Simulation summary

* clean Ru(0001), reaction AlMe2(OiPr) → AlMe(OiPr)* + Me* (AlMe2(OiPr) = isopropoxodimethylaluminium) at a full inhibitor layer of bis(dimethylamino)dimethylsilane (bound by SiMe2(NMe2)2 → SiC6H17N2* + ½ H2; 1.9 per nm²), 1.57 nm² cell: r2SCAN+rVV10 (remark: not checked against measurements; the inhibitors move aside, over an unknown barrier) adsorbed-product state energy with respect to the isolated reactants -1.23 eV